When initially bare 4H-SiC(11-20), after adsorbing 14.9 S per nm² (1.07 nm² cell) is calculated with RPBE//r²SCAN+rVV10 (remark: a rebuilt layer, which a real surface needn't reach; r2SCAN+rVV10 missed its lab check on level shifts), the vacuum level shift relative to the unmodified surface, referenced to the electrostatic potential deep in the slab is 0.39 eV.
When a free-standing [100] nanowire (d = 0.76 nm) of hafnium nitride (Fm3̄m, No. 225) (18 atoms per repeat, as Hf9N9, 300 K, current along the wire) is calculated with RPBE on rescaled r²SCAN geometries (remark: not checked against measurements), the conductance in the ballistic limit is 6.22 G₀, the ballistic electrical conductance divided by cross-section area is 1.03 ×10¹⁵ S/m², the ballistic conductance per unit area relative to bulk is 0.991 and the conductivity normalised by its bulk value at the same constant τ is 0.815.
We ran r²SCAN+rVV10 on rescaled r²SCAN geometries on I trapped at a vacancy of Ti in TiSi2 (Fddd) (I next to 4 Ti and 10 Si, one Si atom moved from its own site to a site of Ti, including the vacancy's formation, I taken from I2 gas, removed Ti referred to the pure element) (remark: not checked against measurements) and found that its solution energy without ZPE correction is 6.38 eV and its E_sol incl. r2SCAN ZPE is 6.40 eV.
We ran harmonic transition-state theory on rev-vdW-DF2 on the formation of AlCl₂* and Cl* from AlCl₃* on the Al/Rh-terminated RhAl(110) slab with CH₂CHCH₂ preadsorbed at a surface density of 3.0 nm⁻² (1.01 nm² cell) (remark: this method missed its lab check on clean surfaces' barriers; may be too fast, as any rise to the separated fragments isn't counted) and found that its log10(k_1/s⁻¹), forward step, T = 200 °C is 4.9, its log10(k_1/s⁻¹), forward step, T = 300 °C is 6.3, its log10(k_1/s⁻¹), forward step, T = 400 °C is 7.3 and its decadic logarithm of the reactive sticking coefficient at 300 °C in the absence of blocking by the layer is 0.0.